DFT results

formula	system	theory	remark	result
amorphous HfO2 capacitor with TiN(001) electrodes	Al on N's site (2.6 Å into the amorphous HfO2 from the electrode's outer plane; nearest its centre are Al at 0.0 Å, O at 1.8 Å and O at 1.9 Å) in a stack	PBEsol on r2SCAN geometries	atoms' shifts narrowly missed their lab check; one small model of the interface; the stack has a lower, rebuilt form; includes a wider rearrangement of the stack; atoms move off their sites	initial-state Ti 2p BE shift due to the defect for the atom with the lower of 2 distinct values 3.5 Å from its center -0.40 eV; initial-state Ti 2p core-level shift (CLS) in binding energy due to the defect for a single atom at 3.5 Å from its centre (higher in value of 2 inequivalent sites there) -0.26 eV; defect-induced initial-state O 1s CLS of a single atom at 3.5 Å from the centre of the defect 0.12 eV; defect-induced initial-state Hf 4f CLS of a single atom at 3.5 Å from the centre of the defect 0.74 eV
a-HfO2/a-SiO2 MIM structure (TiN(001) electrodes, added O dose of 1.7 × 10¹⁴ atoms/cm²)	C on O's site (2.1 Å into the amorphous HfO2 from the electrode's outer plane; nearest its centre are C at 0.0 Å, Ti at 1.9 Å and Hf at 2.0 Å) in a stack	PBEsol on r2SCAN geometries	atoms' shifts narrowly missed their lab check; one small model of the interface; includes a wider rearrangement of the stack	defect-induced initial-state Ti 2p CLS of a single atom at 1.9 Å from the centre of the defect -0.89 eV; defect-induced initial-state Hf 4f CLS of a single atom at 2.0 Å from the centre of the defect -0.69 eV; defect-induced initial-state Hf 4f CLS of a single atom at 2.1 Å from the centre of the defect -0.48 eV; initial-state O 1s BE shift due to the defect for the atom with the lower of 2 distinct values 2.8 Å from its center -0.19 eV; initial-state O 1s core-level shift (CLS) in binding energy due to the defect for a single atom at 2.8 Å from its centre (higher in value of 2 inequivalent sites there) -0.04 eV; initial-state N 1s BE shift due to the defect for the atom with the lower of 2 distinct values 2.9 Å from its center -0.18 eV
monoclinic ZrO2(010) between TiN(001) electrodes with 5.5 more O per nm²	C on O's site (0.8 Å outside the electrode's outer plane; nearest its centre are C at 0.0 Å, N at 1.3 Å and Ti at 1.9 Å) in a stack	PBEsol on r2SCAN geometries	atoms' shifts narrowly missed their lab check; one small model of the interface; includes a wider rearrangement of the stack; atoms move off their sites	defect-induced initial-state Ti 2p CLS of a single atom at 3.2 Å from the centre of the defect -0.61 eV; defect-induced initial-state N 1s CLS of a single atom at 3.3 Å from the centre of the defect -0.23 eV; defect-induced initial-state O 1s CLS of a single atom at 3.3 Å from the centre of the defect 0.14 eV; defect-induced initial-state N 1s CLS of a single atom at 3.5 Å from the centre of the defect 0.10 eV